DFT results

Crystal	Method	Distance to the nearest Pd atom (at the easiest hop's saddle) [Å]	Height above the clean surface's outermost atom (at the easiest hop's saddle) [Å]	Bader charge (at the easiest hop's saddle) [e]	Magnitude of its Hirshfeld spin moment (at the easiest hop's saddle) [μB]
individual Zr atom on the (100) surface of Pd	GGA-PBEsol	2.28	1.56	1.38	0.00